According to r²SCAN, Pb3Sn2Se2S3 [C2/m] has a density of 6.854 g/cm³, a mean distance to the nearest neighbour of 2.921 Å, a lattice constant a of 14.05 Å, a lattice constant b of 4.237 Å, a lattice constant c of 10.40 Å and a β of the conventional cell of 119.5 °.
At the GGA-PBE level, neutral Ga on the Sb site in GaSb (Sb-rich limit, 32-atom supercell) (remark: doubtful) shows a formation energy of 1.04 eV.
According to revPBE, the neutral Si vacancy (next to 6 Si, 4 Ti and 2 Zr) in ordered Zr<sub>0.25</sub>Ti<sub>0.75</sub>Si<sub>2</sub> [Amm2] (periodic cell with 36 atoms) has a density of states within about 0.4 eV of the Fermi level of 0.309 states/eV per atom.
According to HSE06@PBE, an YAgSe<sub>2</sub>(11-20) slab [P3m1] (4.1 Å thin film) has a theoretical band gap of 2.85 eV.